First-principles data

crystal; symmetry; system; theory; remark; indium-115 isotropic HFC constant [MHz]; b(¹¹⁵In) (A∥ = a + 2b) [MHz]
InGaZnO4; P2/m; Hf on In's site next to a vacancy of Ga, Ga and Zn ordered in rows, charge -1, spin 1/2, on the In site with 6 O at a mean 2.19 Å, about C1 symmetry, nucleus: In with 6 O at 2.13 to 2.22 Å, 4.87 Å from the atom with the most spin; PBEsol on HSE06 geometries; the isotropic part lacks core polarization; -10.2; 0.42